near-interface Ga dangling bond backed by three N, SiO2 on the polar faces of Al0.25Ga0.75N, 0.6 Å into the Al0.25Ga0.75N from interface 1, the metal face, (0001), of Al0.25Ga0.75N against SiO2, total charge 0, reaction: among the atoms of Ga-H + NH3, a step that breaks Ga-H, Ga-O and N-H and forms Al-N, Al-H, Ga-O and H-H
functional: r2SCAN
remark: one path at one site in one model; a more direct path may be much lower; the H2 is bound to the site; not checked against measurements
energy of the transition state relative to the neutral passivated site alone and NH3 in the gas: 0.15 eV